r2SCAN+rVV10 gives HNEtMe adsorbed on bare monoclinic HfO2(-111) (coverage 0.76 per nm², intact) a shortest N(adsorbate)-Hf(surface) bond length of 2.40 Å and a largest change in C-N bond length on adsorption of 0.030 Å.